Computed values

Ra2MnUO6 (radium manganese uranium oxide) in Fm-3m, No. 225 was studied in r2SCAN+U, where its saturation magnetisation μ_0M_s equals 0.37 T. K3Fe5F15 (potassium iron fluoride) in Pbam, No. 55 was studied in r2SCAN+U, where its saturation magnetisation μ_0M_s equals 0.007 T and its spin polarisation at the Fermi level equals 27 %. Within r2SCAN+rVV10, PuS3 (plutonium sulfide) in P2_1/m, No. 11 is found to have a saturation magnetisation μ_0M_s of 0.50 T. Within r2SCAN meta-GGA, Zr4AuSnC2 in P-6m2 is found to have a saturation magnetisation μ_0M_s of 0.043 T and a spin polarisation at the Fermi level of -3 %. Within r2SCAN+U, Rb4CuPu3O12 (rubidium copper plutonium oxide) in P1, No. 1 is found to have a saturation magnetisation μ_0M_s of 0.11 T. intermetallic CoRh2 in Cm, No. 8 was studied in r2SCAN meta-GGA, where its saturation magnetisation μ_0M_s equals 0.98 T and its spin polarisation at the Fermi level equals -8 %. Pb2MnUO6 (lead manganese uranium oxide) in C2/m, No. 12 was studied in r2SCAN+U, where its saturation magnetisation μ_0M_s equals 0.40 T. Ba5BiAs2 (barium bismuth arsenide) in I4/mcm, No. 140 was studied in r2SCAN+rVV10, where its saturation magnetisation μ_0M_s equals 0.037 T and its spin polarisation at the Fermi level equals 92 %. intermetallic Co2Ni in C2/m, No. 12 was studied in r2SCAN meta-GGA, where its saturation magnetisation μ_0M_s equals 1.59 T and its spin polarisation at the Fermi level equals -69 %. Within r2SCAN+rVV10, Eu2OI2 in Ibam, No. 72 is found to have a saturation magnetisation μ_0M_s of 1.10 T and a spin polarisation at the Fermi level of 100 %. Within r2SCAN meta-GGA, intermetallic FePd8Cu2 in C2/m, No. 12 is found to have a saturation magnetisation μ_0M_s of 0.42 T and a spin polarisation at the Fermi level of -55 %. Na2U2HfS6 (sodium uranium hafnium sulfide) in C2/m, No. 12 was studied in r2SCAN meta-GGA, where its saturation magnetisation μ_0M_s equals 0.26 T and its spin polarisation at the Fermi level equals 100 %.